BLYP predicts that Sr2Zn4InAl3 [C222] has a density of states within about 0.4 eV of the Fermi level of 0.387 states/eV per atom.
PBEsol gives the (001) surface of NbIr [Pmma] (4.8 Å film) a density of states within about 0.4 eV of the Fermi level of 0.820 states/eV per atom.